Calculated properties

* In7Br9 (Pa-3): r2SCAN+rVV10 VB1–VB2 splitting 0.00 eV
* C18H12O6Si (#2): r2SCAN + spin-orbit coupling spin splitting of the valence band 0.00 meV, linear-in-k valence-band spin-splitting parameter 0.00 eV Å, magnitude of the conduction-band spin splitting 0.00 meV, linear spin-splitting coefficient of the conduction band 0.00 eV Å
* Ti8In (#139): DFT-r2SCAN ε2 at 0.5 eV excluding the intraband (Drude) term 78, ε2 at 0.75 eV excluding the intraband (Drude) term 53, ε2 at 1 eV excluding the intraband (Drude) term 45, ε2 at 1.25 eV excluding the intraband (Drude) term 36, ε2 at 1.5 eV excluding the intraband (Drude) term 31, ε2 at 2 eV excluding the intraband (Drude) term 22
* LaPTe (#62): r2SCAN+rVV10 N(EF) including spin-orbit coupling 0.06 per eV per atom
* SrCaCr2O8 (#119): DFT-r2SCAN shortest Cr–O distance 1.64 Å, shortest Ca–O distance 2.46 Å, shortest Sr–O distance 2.48 Å
* PdPt2Ga2 (#166): DFT-r2SCAN width of the photon-energy range with hyperbolic dispersion 0.00 eV, absorptive part ε2 of the interband dielectric function averaged from 800 to 2500 nm 26
* NbFe3B2 (Cmmm): DFT-r2SCAN mean Bader effective charge QB of Nb 1.24 e, mean Bader effective charge QB of Fe 0.03 e, mean Bader effective charge QB of B -0.66 e
* Cs2Th2S5 (#64): r2SCAN+rVV10 electron effective mass 0.77 m_e